DFT results

reaction Ni(acac)* + H* → Ni* + Hacac* on Ni/Si-terminated NiSi(111), Hacac: acetylacetone (enol), acac: acetylacetonate; r²SCAN+rVV10//rev-vdW-DF2 (remark: the same calculation in rev-vdW-DF2 missed its lab check; the barrier may be far too high, as the path may not begin at the reactant's lowest pose); activation barrier from the separately adsorbed reactants 1.85 eV
Rh(111) clean surface, reaction O2 → O* + O* (dissociative adsorption), A = 0.99 nm² per surface cell; r²SCAN+rVV10 (remark: not checked against measurements; r2SCAN+rVV10's magnetism here may be an artefact); adsorption energy before reaction (negative if bound) -1.66 eV; reaction energy (from the separated reactants to the product) -4.45 eV
wurtzite InN in P63mc, Si on N's site; r²SCAN with HSE06 band edges (remark: a further charge may be stable; this method missed its lab check); highest stable charge 4 e; lowest stable charge 3 e
SiI2 adsorbed on the Si/Ti-terminated Ti5Si3(0001) surface; detailed balance with unit sticking on optB88-vdW//rev-vdW-DF2 (remark: the same calculation in rev-vdW-DF2 missed its lab check on binding energies; the program warned about an electronic state; some starts fell apart, so it may be short-lived); log10 of the desorption rate constant in s⁻¹ (200 °C) -22.9; log10 of the desorption rate constant in s⁻¹ (300 °C) -15.9; log10 of the desorption rate constant in s⁻¹ (400 °C) -11.0
amorphous oxide with a metal composition of In:Ga:Zn = 1:3:2, In atom (with a share of the trapped electrons; neighbours O at 2.20, 2.27 and 2.35 Å; nearest metal Zn at 2.88 Å; 3.05 Å from the defect) at interstitial H (charge -1; as a hydroxyl; nearest metals Ga at 2.4 Å, Zn at 2.5 Å, In at 3.1 Å, Ga at 3.4 Å and Zn at 3.7 Å); r²SCAN ΔSCF (remark: not checked against measurements; a learned potential made the glass; it may ionize in a larger cell; metals trap two of the electrons, and in HSE06 such forms are almost never as stable as charge +1; without the cell's charged background, about 0.2 eV higher per unit of positive charge); core-level In 3d binding-energy shift (relative to its element's mean in the defect-free film) -0.90 eV
ring ligand detachment from adsorbed Co(cyclo[CCHCHCHCH]) to form Co* and cyclo[CCHCHCHCH]* on the mixed Al–Co termination of CoAl(110); r²SCAN+rVV10//rev-vdW-DF2 (remark: the same calculation in rev-vdW-DF2 missed its lab check; the energy of spin polarization is rev-vdW-DF2's; the saddle has no imaginary mode on a rigid slab; may be too high, as its change with spin is borrowed; the slab's lower magnetic state isn't used); activation barrier from the adsorbed reactant 1.12 eV
N on O's site in amorphous InGaZnO4 of low density (5.24 g/cm³), at an O site originally bonded to Ga at 1.82 Å, Ga at 1.89 Å, Zn at 2.03 Å; r²SCAN (remark: a learned potential made the glass; not checked against measurements, and a related check on crystals missed; one site in one model); transition level above valence band (+1/-1) 0.31 eV
neutral He atom interacting with a neutral Au atom in vacuum, vs. E_cm, classical scattering on the repulsive part of V(r), lowest state found; scalar-relativistic LDA (remark: not checked against measurements); momentum-transfer cross section (at 100 eV) 1.72 Å²; momentum-transfer cross section (at 300 eV) 0.926 Å²; momentum-transfer cross section (at 1000 eV) 0.407 Å²; momentum-transfer cross section (at 3000 eV) 0.163 Å²
Si(100)-(2×1), with one H on each dimer atom, ordered monolayer of the alkene C20H40 (Si-H* + R-CH=CH2 → Si-CH2CH2R*, R = octadecyl), 3.38 molecules per nm², 2 per cell; rev-vdW-DF2 (remark: this kind of calculation missed its lab check; such changes were mostly too negative); change in work function on coating (the step in the vacuum level, with no band bending) -0.71 eV
clean W(110) surface, (tert-butylimido)tris(dimethylamido)tantalum adsorbed on a full inhibitor layer of butanethiol (bound by BuSH → C4H9* + S* + ½ H2; 2.7 per nm²), A = 1.48 nm² per cell; rev-vdW-DF2//r²SCAN+rVV10 (remark: not checked against measurements); molecular adsorption energy (negative if bound) -0.82 eV
B2 RuAl in Pm-3m, W on Ru's site; r²SCAN (remark: not checked against measurements); isotropic principal value of the elastic dipole (positive if it expands the crystal) 6.1 eV
β-Si3N4(0001) with 6.0 NH2 and 6.0 NH per nm², etch step (*N)2(*NH)Si(NH2) + HF(g) → (*N)2SiF(NH2)···*NH2 (HF adding across the Si-N back bond (to *NH), with a neighbouring group of the surface as the proton's relay), 1.50 nm² cell; r²SCAN+rVV10 (remark: this method missed its lab check on barriers); activation barrier (from the adsorbed state) 1.30 eV; transition-state energy (relative to the separated reactants) 0.50 eV; reverse barrier 0.28 eV
monoclinic Ga2O3, pair made of interstitial oxygen and the hydrogen interstitial, most stable geometry for each charge state; r²SCAN (remark: the pair may not be bound; not checked against measurements); relaxation volume (charge +2, Fermi level at the valence band top) 11.6 Å³; relaxation volume (charge +2, Fermi level at the conduction band bottom) 26.0 Å³
sapphire (Al2O3), pair made of the aluminum vacancy and a silicon substitutional on aluminum, charge 0, spin 1, about C1 symmetry, nucleus: Si with 6 O at 1.75 to 1.88 Å, part of the defect, 3.8 Å from the atom with the most spin; DD-PBE0 on HSE06 geometries; net spin on the atom (in its Voronoi cell) 0.000 electrons
FeB-type HfSi, (100) single crystal, transport along [010], fully diffuse surface scattering (p = 0); r²SCAN + a Boltzmann size-effect model (remark: not checked against measurements; its bulk resistivity comes from a calculation that missed its lab check); square-wire resistivity at 295 K (5 nm wide) 70.4 μΩ cm; square-wire resistivity at 295 K (10 nm wide) 44.1 μΩ cm; square-wire resistivity at 295 K (20 nm wide) 30.4 μΩ cm
amorphous In-Ga-Zn oxide (In:Ga:Zn = 3:1:1), In atom (bonded to 5 O; to 6 O without the defect; 3.75 Å from the defect) at an O vacancy holding two H (charge +2; as one H on metal and a hydroxyl; the missing O was bonded to 3 In and 1 Ga; nearest metals Ga at 1.7 Å, In at 2.3 Å, In at 2.6 Å, In at 2.9 Å and In at 3.3 Å); r²SCAN (remark: such values missed their lab check, which had only other elements; a learned potential made the glass); quadrupole coupling C_Q of ¹¹⁵In 216 MHz; field-gradient asymmetry η 0.88